Computed values

Within r2SCAN+rVV10, a substitutional P impurity at the Zn site in tetragonal MgZnSe$_{2}$ (magnesium zinc selenide) (P$\bar{4}$m2, #115) (ordered alloy) is found to have a Bader charge on P for defect charge state q = +3 of 0.58 e, a Bader charge on P for defect charge state q = +2 of 0.51 e, a Bader charge on P for defect charge state q = +1 of 0.50 e, a Bader charge on P for defect charge state q = 0 of 0.20 e, a Bader charge on P for defect charge state q = -1 of -0.16 e and a Bader charge on P for defect charge state q = -2 of -0.68 e.